First-principles data

## SiC (polytype 4H, P63mc) with 7.6×10²⁰ cm⁻³ of Ga impurities at 1.56% occupancy of the C sublattice, periodic supercell, dopant charge state q = 0, h site next to 4 Si, undoped r2SCAN cell parameters, site point group 3m, SOC not included
r²SCAN results
remark: not checked against measurements; another form is close in energy, and other methods may prefer it
percentage contribution of gallium to the conduction band minimum (CBM): 1.9 %
CBM spin splitting (minority − majority): 0.007 eV